Simulation summary

formula	system	method	remark	energy of the highest point on the proposed path relative to the gas-phase reactant [eV]
reaction Rh(C2H4)2(acac)* → Rh(C2H4)(acac)* + C2H4* on Rh(111) precovered with 10.2 Si per nm²	1.57 nm² cell, acac: acetylacetonate	RPBE//rev-vdW-DF2	no saddle was found on the path; further bonds break past the saddle	-1.22
the reaction Zn(C2H5)2* → Zn(C2H5)* + C2H5* on Ru(0001) precovered with 5.9 Cl per nm²	1.02 nm² cell	r²SCAN+rVV10//rev-vdW-DF2	the same calculation in rev-vdW-DF2 missed its lab check on clean surfaces' barriers; no saddle was found on the path	-1.33